Simulation summary

Task: estimate the DFT-LDA result for ordered NbW0.5Mo1.5S3Se3 [P-62m, no. 189] (remark: doubtful: it includes the strain energy of another functional's geometry).
Answer: E_mix (ref. WMoS2Se2 and NbMoS2Se2, both P-6m2) -5.148 meV per atom